We ran r²SCAN+D3(BJ)-ATM+SOC on an As_Sb^{0} center (site 3 of 3) in InGa3AsSb3 (Pmm2) (32-atom cell, chemical potentials of the pure elements) (remark: doubtful: it includes the strain energy of another functional's geometry) and found that its formation enthalpy is -0.24 eV.
We ran HSE06 hybrid DFT on a V_F^{0} center in RbBiF6 (rubidium bismuth fluoride) (R-3) (24-atom cell, chemical potentials of the pure elements) and found that its formation enthalpy is 2.41 eV.
When a H_i^{0} center in Mn2CuAs2O8 (P-1) (26-atom cell, chemical potentials of the pure elements) is calculated with r2SCAN meta-GGA, the formation enthalpy is 0.06 eV.
We ran DFT (PBEsol) on a Bi_i^{0} center in Cu6BiO8 (copper bismuth oxide) (Fm-3m) (30-atom cell, chemical potentials of the pure elements) and found that its formation enthalpy is 1.02 eV.
When a V_P^{0} center (site 1 of 2) in In6N2P3As (Cm) (36-atom cell, chemical potentials of the pure elements) is calculated with DFT (PBEsol), the formation enthalpy is 1.50 eV.
When a Ni_Ti^{0} center in Ti-Ni-Al compound TiNi2Al (P63/mmc) (32-atom cell, chemical potentials of the pure elements) is calculated with DFT (PBEsol), the formation enthalpy is 1.82 eV.
When a V_Br^{0} center in a sheet of Bi2O2ClBr (biaxial strain ε_∥ = -2%, cell size 24 atoms, pure-element references) is calculated with DFT (PBEsol), the formation enthalpy is 2.99 eV.
When a V_Te^{0} center in Zr2SnSiTe2 (P-4m2) (24-atom cell, chemical potentials of the pure elements) is calculated with PET-OMat-S (machine-learned potential), the formation enthalpy is 2.76 eV.
When an Ag_Au^{0} center (next to 8 Ag and 4 Au) in Au-Ag compound Au3Ag2 (P4/m) (supercell of 30 atoms, under gold-rich conditions) is calculated with SevenNet-l3i5 (machine-learned potential), the formation enthalpy is 0.24 eV.
When a Ta_Nb^{0} center in Ta-Nb-Mo compound TaNbMo6 (P4/mmm) (32-atom cell, chemical potentials of the pure elements) is calculated with PET-MAD-S 1.6 (machine-learned potential), the formation enthalpy is -0.24 eV.
When a V_P^{0} center (site 2 of 6) in In3GaAl2P6 (indium gallium aluminum phosphide) (Pm) (24-atom cell, chemical potentials of the pure elements) is calculated with DFT (PBEsol), the formation enthalpy is 2.69 eV.
We ran r²SCAN+rVV10 on a neutral In vacancy (next to 1 N) in In5NP4 (I-4) (30-atom cell, from the pure elements) (remark: doubtful: it includes the strain energy of another functional's geometry) and found that its formation enthalpy is 3.68 eV.
We ran SevenNet-l3i5 (machine-learned potential) on a Sc_K^{0} center in KScSeTe (R3m) (28-atom cell, chemical potentials of the pure elements) and found that its formation enthalpy is 1.00 eV.
When a neutral Bi-on-Rh antisite in Ti4RhBi2 (C2/c) (28-atom cell, from the pure elements) is calculated with vdW-DF-cx (remark: doubtful: it includes the strain energy of another functional's geometry), the formation enthalpy is 2.88 eV.
We ran TM on a Ti_In^{0} center in Ti-Ir-In compound Ti2Ir2In (P4/mbm) (30-atom cell, chemical potentials of the pure elements) (remark: doubtful: it includes the strain energy of another functional's geometry) and found that its formation enthalpy is 0.06 eV.
When a neutral As-on-P antisite (site 2 of 2) in Ga6P4SbAs (C222) (48-atom cell, from the pure elements) is calculated with r2SCAN meta-GGA, the formation enthalpy is 0.08 eV.
We ran PET-OMat-S (machine-learned potential) on an Au_i^{0} center in Ba2NiAuAs2 (barium nickel gold arsenide) (P-6m2) (24-atom cell, chemical potentials of the pure elements) (remark: doubtful: a label or description may not fit the structure that was computed) and found that its formation enthalpy is 0.31 eV.
We ran r2SCAN meta-GGA on a Ti_i^{0} center in Ti3GaC (titanium gallium carbide) (Cmmm) (30-atom cell, chemical potentials of the pure elements) and found that its formation enthalpy is 2.42 eV.
When a neutral Ti-on-Mg antisite (site 2 of 3) in Mg3TiRh4 (P4/mmm) (32-atom cell, from the pure elements) is calculated with r2SCAN meta-GGA, the formation enthalpy is -1.66 eV.
We ran HSE06 hybrid DFT on a V_O^{0} center (next to 1 Ge and 2 Ti) in TiGeO4 (P21212) (24-atom cell, chemical potentials of the pure elements) and found that its formation enthalpy is 5.26 eV.
When a V_Sb^{0} center in Pt2BiSb (platinum bismuth antimonide) (P-6m2) (32-atom cell, chemical potentials of the pure elements) is calculated with PET-MAD-S 1.6 (machine-learned potential), the formation enthalpy is 1.87 eV.
We ran HSE06 hybrid DFT on a V_O^{0} center in LuLaO2 (lutetium lanthanum oxide) (R-3m) (28-atom cell, chemical potentials of the pure elements) (remark: doubtful: it includes the strain energy of another functional's geometry) and found that its formation enthalpy is 6.26 eV.
When a V_Nb^{0} center in Nb-Mo-Co-Al compound Nb3Mo3CoAl (R3) (32-atom cell, chemical potentials of the pure elements) is calculated with DFT (PBEsol), the formation enthalpy is 3.17 eV.
When a Ni_Ga^{0} center (4-fold site) in Sr-Pt-Ni-Ga compound SrPtNiGa2 (P4/nmm) (30-atom cell, chemical potentials of the pure elements) is calculated with MACE-MPA-0 (machine-learned potential), the formation enthalpy is 1.11 eV.
When a Ga_P^{0} center (site 1 of 3) in InGa6P3Sb4 (Cm) (42-atom cell, chemical potentials of the pure elements) is calculated with r²SCAN+SOC (remark: doubtful: it includes the strain energy of another functional's geometry), the formation enthalpy is 1.31 eV.
We ran TM on a Te_In^{0} center (site 1 of 2) in La2YIn3Te6 (lanthanum yttrium indium telluride) (C2/m) (36-atom cell, chemical potentials of the pure elements) (remark: doubtful: it includes the strain energy of another functional's geometry) and found that its formation enthalpy is 0.69 eV.
We ran r2SCAN meta-GGA on a V_Cu^{0} center in Pd-Cu-Sn compound Pd5CuSn2 (Pbam) (32-atom cell, chemical potentials of the pure elements) and found that its formation enthalpy is 0.58 eV.
When a neutral Bi-on-Mo antisite (5-fold site) in CuBiMo2O8 (P1) (36-atom cell, from the pure elements) is calculated with WC (remark: doubtful: it includes the strain energy of another functional's geometry), the formation enthalpy is 4.92 eV.
When a V_La^{0} center in Ca-La-Pt compound CaLa2Pt2 (P4/mbm) (30-atom cell, chemical potentials of the pure elements) is calculated with r2SCAN meta-GGA, the formation enthalpy is 2.56 eV.
We ran DFT (PBEsol) on a Sn_S^{0} center in CuSn2SeS3 (R-3m) (28-atom cell, chemical potentials of the pure elements) and found that its formation enthalpy is 1.34 eV.
When a V_In^{0} center (site 3 of 3) in Sc-In compound Sc3In5 (Cmmm) (supercell of 32 atoms, under indium-rich conditions) is calculated with r²SCAN+SOC (remark: doubtful: it includes the strain energy of another functional's geometry), the formation enthalpy is 1.62 eV.
When a V_N^{0} center (next to 2 In and 4 Sc) in Sc3In2AlN6 (scandium indium aluminum nitride) (P2/m) (24-atom cell, chemical potentials of the pure elements) is calculated with PET-OMat-S (machine-learned potential), the formation enthalpy is 2.19 eV.